Computed values

1. Si (001) surface [C2/m, no. 12], 12.5 Å layer with hydrogen surface passivation: HSE06 ionization energy 4.80 eV